DFT results

Ba2ZnSi3 in Fmmm, Cu substituting for Zn, 1 in 4; r2SCAN-L (remark: doubtful: it includes the strain energy of another functional's geometry); substitutional energy: -0.10 eV